Q: What does hybrid DFT (HSE06) give for tetragonal Ba5Bi2OSe in P4/mmm, No. 123 (keeping the Ba5Bi2OTe lattice)?
A: The mean distance to the nearest neighbour is 3.182 Å and the mean distance from the Se site to its 6 nearest neighbours is 3.533 Å.

Task: estimate the BEEF-vdW result for La4Ni8AgHgSb6 in I-42m.
Answer: density of states within about 0.4 eV of the Fermi level 0.584 states/eV per atom

Q: What does WC give for rhombohedral Zr2Ta3Cr in R-3m, No. 166 (+1.2% strain applied along the [1-100] axis)?
A: The density of states within about 0.2 eV of the Fermi level is 1.515 states/eV per atom.

Task: estimate the DFT-LDA result for monoclinic C24H16S2 in P2_1/c, No. 14 (under 2 GPa pressure).
Answer: hole mass (harmonic mean over directions) 2.016 m_e